We ran r²SCAN on InAs (indium arsenide) (F-43m) (uniaxial tension along [100] superimposed on a constant hydrostatic pressure of 4 GPa, other stress components relaxed, stress and strain relative to the hydrostatic state) (remark: past the first instability in r2SCAN) and found that its distance between the In-As neighbours that the load stretches most (at 22.5% tensile strain) is 2.695 Å, its distance between the In-As neighbours that the load stretches most (at 25% tensile strain) is 2.712 Å, its distance between the In-As neighbours that the load stretches most (at 27.5% tensile strain) is 2.727 Å, its distance between the In-As neighbours that the load stretches most (at 30% tensile strain) is 2.740 Å, its distance between the In-As neighbours that the load stretches most (at 32.5% tensile strain) is 2.753 Å and its distance between the In-As neighbours that the load stretches most (at 35% tensile strain) is 2.760 Å.